Computed values

We ran r2SCAN on SrHg2In2 in I4/mmm and found that its density is 8.75 g/cm^3, its E_hull (compound itself excluded from the hull) is -8 meV per atom, its cohesive energy (E_coh) is 1.93 eV atom⁻¹ and its density of states at the Fermi energy is 0.38 per eV per atom.